Computed values

compound & symmetry & case & method & result \\
\hline
Y$_8$Ge$_3$SbTe$_4$ & R$\bar{3}$m & Te$_\text{Ge}^{×}$, 32-atom host supercell & DFT (PBEsol) & density of states N(E) averaged over approximately E$_F$ ± 0.4 eV 0.276 states/eV per atom \\
ZrFe$_4$Al$_8$ & I4/mmm & Zr$_\text{Fe}^{×}$, 26-atom host supercell & r2SCAN meta-GGA & density of states N(E) averaged over approximately E$_F$ ± 0.4 eV 0.466 states/eV per atom; spin polarization near the Fermi level -21.22 %; cell spin magnetic moment 10.21 μB; largest on-site spin moment 1.996 μB \\
Pt$_6$Al$_8$Si & R$\bar{3}$ & - & DFT-LDA & density of states N(E) averaged over approximately E$_F$ ± 0.4 eV 0.187 states/eV per atom \\
YTa$_{15}$Se$_8$ & I4mm & - & rVV10 & density of states N(E) averaged over approximately E$_F$ ± 0.4 eV 0.595 states/eV per atom \\